First-principles data

| Compound | System | Theory | Remark | Result |
|---|---|---|---|---|
| gaseous bis(acetylacetonato)platinum (Pt(acac)2) | C atom (bonded to 3 H and C; one of 4 alike), isolated molecule | r2SCAN+rVV10 | - | d_C-H 1.09 angstrom; d(C–C) 1.50 angstrom |
| aqueous cleavage of the Si-O bond of SiF2-O in the ring SiF2O(SiH2O)2 (a cluster model of strained SiO2) by F⁻ | 3 further explicit waters, etchant at 1 mol/L, associative path | ωB97M-V/SMD//B3LYP-D4 | this method missed its lab check | gas-phase electronic contribution to ΔG‡ at 25 °C 97.2 kJ/mol; implicit-solvent correction to the activation free energy at 25 °C -50.4 kJ/mol; zero-point component ΔE_ZPE of the Gibbs activation energy at 25 °C -12.2 kJ/mol; thermal enthalpy part of the Gibbs energy barrier at 25 °C -4.2 kJ/mol; −TΔS contribution to ΔG‡ at 25 °C 8.4 kJ/mol |
| excess Ru atom in non-crystalline Ta3N5 | charge 0, mean over cells' lowest sites | r2SCAN | this method missed its lab check; a learned potential made the glass; charge or spin leaves the guest in some cells | nearest-neighbor distance of Ru 2.04 angstrom |
| the reaction SiBr2I2* → SiBr2I* + I* on Si-terminated tetragonal MoSi2(112) | - | optB88-vdW//rev-vdW-DF2 | the same calculation in rev-vdW-DF2 missed its lab check | transition-state energy referenced to the vapour-phase reactant -1.45 eV |
| a-Al2O3 with an OH site density of 7.2 sites/nm² | reaction [C5H7O2]* + Mo(NtBu)2(NMe2)2 → NMe2* + [C5H7O2]Mo(NtBu)2(NMe2) (Mo(NtBu)2(NMe2)2 = bis(tert-butylimido)bis(dimethylamido)molybdenum) at a full inhibitor layer of acetylacetone (enol) (bound by Hacac + OH* → C5H7O2* + H2O; 3.6 per nm²), 1.11 nm² cell, gas at 10 Pa | transition-state theory on rev-vdW-DF2//r2SCAN+rVV10 | not checked against measurements; a lower path may exist; crowded by its periodic images; from a constrained structure, not a true saddle; one patch of a glass that a learned potential made; the slab has a lower form; with estimated vibrations | log10 of the forward rate constant from the adsorbed state (s⁻¹) at 250 °C -51.3 |
| amorphous SiCN:H dielectric whose H atomic fraction is 39% (represented by Si36N22C28H54) | reaction Si-N + H2 → Si-H + H-N of one molecule with one Si-N bond, at one 1.73 Å bond picked as typical, with the attacked Si bonded to 2 N and 2 C, and the leaving N to 1 H and 2 Si at angles of 121° and 123° to the bond, with the molecule beside it, before it reacts | r2SCAN+rVV10 | the glass is a bond-switching model | distance between the attacked Si and the leaving N 1.73 angstrom; distance from the molecule-derived attacking H to the attacked Si site 3.25 angstrom; d(H_attacking–H_transferred) 0.75 angstrom; N···H distance (leaving atom to transferred atom) 3.17 angstrom |
| In in place of one Ir atom 4.6 Å below the stepped Ir(211) surface | - | rev-vdW-DF2 | - | In z-coordinate relative to the top atoms of the clean slab (positive towards vacuum) -4.57 angstrom; In off-centering distance 0.02 angstrom; nearest In–Ir separation 2.77 angstrom; In Bader charge 0.88 e; maximum displacement of the host atoms 0.08 angstrom |
| [In(C2H3O2)(H2O)5]2+ (solvent: water) | octahedral, singlet, ligand bound by 1 carboxyl O; ligand, in any protonation state: acetate | ωB97M-V/SMD//B3LYP-D4 with no outer waters | - | ε_HOMO -10.729 eV; E(LUMO) (may correspond to a diffuse state) -0.050 eV; solvation free energy (continuum model) -968.3 kJ/mol; electric dipole moment μ (centre-of-mass origin) 13.47 D |